Simulation summary

According to r²SCAN, Ga$_{3}$Se (space group R-3m) has a rigidity modulus of 30 GPa and a Young's modulus of 77 GPa.

At the r²SCAN level, Nb4FeP (space group I422) shows a rigidity modulus of 109 GPa and a Young's modulus of 276 GPa.

At the r²SCAN+rVV10 level, Ni(NH3)2C2O4 (space group C2/m) shows a rigidity modulus of 10 GPa and a Young's modulus of 27 GPa.

At the r²SCAN level, Na4SnO4 (space group P-1) shows a rigidity modulus of 27 GPa and a Young's modulus of 68 GPa.

According to r²SCAN+rVV10, LiBiF4 (space group I41/a) has a rigidity modulus of 26 GPa and a Young's modulus of 71 GPa.

At the r²SCAN level, CPbY$_{3}$ (space group Pm-3m) shows a rigidity modulus of 64 GPa and a Young's modulus of 153 GPa.

According to r²SCAN+rVV10, Mg2Cd2Te3Se (space group Cmm2) has a rigidity modulus of 14 GPa and a Young's modulus of 37 GPa.

According to PBEsol, rock salt CTi (space group Fm-3m) has a rigidity modulus of 190 GPa and a Young's modulus of 461 GPa. Experiment gives it a shear modulus of 182 GPa (cubic, polycrystal, 293 K, isotropic average from single-crystal data) and a Young's modulus of 462 GPa (298 K, average value).

According to r²SCAN+U, Ag3V4O12 (space group P1) has a rigidity modulus of 23 GPa and a Young's modulus of 62 GPa.

At the r²SCAN+U level, Mg2MnWO6 (space group R3) shows a rigidity modulus of 69 GPa and a Young's modulus of 178 GPa.

At the r²SCAN+U level, Ga$_{4}$O$_{9}$V$_{2}$ (space group C2/m) shows a rigidity modulus of 57 GPa and a Young's modulus of 156 GPa.

At the r²SCAN level, beta-V2N (space group P-31m) shows a rigidity modulus of 151 GPa and a Young's modulus of 385 GPa.